We ran r2SCAN meta-GGA on huntite-type NdGa3(BO3)4 and found that its mean electron effective mass is 0.64 m_e. When K3NaSn3Se8 [P4/nbm] is calculated with r2SCAN+rVV10, the mean electron effective mass is 0.48 m_e. We ran r2SCAN+rVV10 on Tl2Tb2HfS6 [C2/m] and found that its mean electron effective mass is 0.85 m_e. We ran r2SCAN meta-GGA on Fr2Al2Sb2O7 [P-3m1] and found that its mean electron effective mass is 0.82 m_e. When K2(H2O2)(C2O4) [C2/c] is calculated with r2SCAN meta-GGA, the mean electron effective mass is 8.20 m_e. We ran r2SCAN meta-GGA on B4CO4 [I-4] and found that its mean electron effective mass is 0.55 m_e. When C11H13FN2O5 [P-1] is calculated with r2SCAN+rVV10, the mean electron effective mass is 6.10 m_e. We ran r2SCAN+rVV10 on PbGe2Br6 [C2/m] and found that its mean electron effective mass is 0.45 m_e. We ran r2SCAN meta-GGA on Ti3Pt4Bi4 [I-42m] and found that its mean electron effective mass is 0.48 m_e. We ran r2SCAN+rVV10 on ordered BBr0.5Cl2.5 [Pm] and found that its mean electron effective mass is 2.60 m_e. When C24H26N4 [P-1] is calculated with r2SCAN+rVV10, the mean electron effective mass is 12.00 m_e. When NaLi2TaSe4 [P-42m] is calculated with r2SCAN+rVV10, the mean electron effective mass is 1.70 m_e. We ran r2SCAN+rVV10 on Rb5SiAs3 [Pnma] and found that its mean electron effective mass is 1.00 m_e. We ran r2SCAN meta-GGA on AgAsS2O8 [R-3] and found that its mean electron effective mass is 0.82 m_e. We ran r2SCAN meta-GGA on Fr3(HSeO4)(SeO4) [Cm] and found that its mean electron effective mass is 0.49 m_e. We ran r2SCAN+rVV10 on AmBrCl [Pnma] and found that its mean electron effective mass is 0.60 m_e. When ZnCoCl4 [C2221] is calculated with r2SCAN+U+rVV10, the mean electron effective mass is 8.50 m_e. When Cu2MgSiSe3S [Cm] is calculated with r2SCAN meta-GGA, the mean electron effective mass is 0.21 m_e. We ran r2SCAN+U on ZnMn4F10 [R-3m] and found that its mean electron effective mass is 0.57 m_e. We ran r2SCAN meta-GGA on SrZnP14 [Pnma] and found that its mean electron effective mass is 0.83 m_e. We ran r2SCAN meta-GGA on Cs3CdH5 [I4/mcm] and found that its mean electron effective mass is 0.86 m_e. We ran r2SCAN+rVV10 on CsCuZnS2 [Cmme] and found that its mean electron effective mass is 0.45 m_e. We ran r2SCAN+rVV10 on Ba3SnAs4 [Pnma] and found that its mean electron effective mass is 0.86 m_e. When C14H10Cl4Fe2N8 [P21/c] is calculated with r2SCAN+rVV10, the mean electron effective mass is 25.00 m_e. When Na2SrV2O7 [R32] is calculated with r2SCAN meta-GGA, the mean electron effective mass is 9.10 m_e. We ran r2SCAN+rVV10 on UTe2Cl2 [C2/m] and found that its mean electron effective mass is 0.23 m_e. We ran r2SCAN meta-GGA on SrHoCuS3 [Cmcm] and found that its mean electron effective mass is 0.62 m_e. We ran r2SCAN meta-GGA on La2UO6 [Immm] and found that its mean electron effective mass is 4.80 m_e. We ran r2SCAN+rVV10 on Rb4Y3PuSe8 [R-3m] and found that its mean electron effective mass is 11.00 m_e. When CaNpCl6 [R-3] is calculated with r2SCAN+rVV10, the mean electron effective mass is 18.00 m_e. We ran r2SCAN+rVV10 on K3TlCe2S6 [C2/m] and found that its mean electron effective mass is 41.00 m_e. When In3NpBr7 [Cm] is calculated with r2SCAN+rVV10, the mean electron effective mass is 9.10 m_e.